Computed values

Q: What does PBEsol give for a neutral Hf vacancy defect (VHf) in HfC (hafnium carbide) (space group No. 139) (biaxial ε∥ = +1% on (001), 32 atoms/cell)?
A: The mean outward relaxation of the nearest neighbours around the defect is 0.099 Å and the maximum host-atom displacement Δr_max is 0.104 Å.

Q: What does PBE give for MoRe3Sb2S4 (space group No. 6)?
A: The cell volume per atom is 18.8 Å³ per atom.

Task: estimate the r2SCAN+SOC result for ordered Sn0.25Ge0.75 (space group No. 31) (remark: doubtful).
Answer: average DOS within approximately ±0.2 eV of the Fermi level 0.030 states/eV per atom

Task: estimate the RPBE result for a (11-20)-oriented GaBAs2 surface (space group No. 160) (3.7-Å-thick slab) (remark: doubtful: it includes the strain energy of another functional's geometry).
Answer: specific surface energy 0.20 J/m²